[MACE-MPA-0+D3(BJ) (machine-learned potential)] rhombohedral InGaSSe (space group #160), +1.5% uniaxial strain along [11-20]: strain energy per atom = 1.325 meV atom⁻¹, uniaxial stress σ (positive in tension) = 1.073 GPa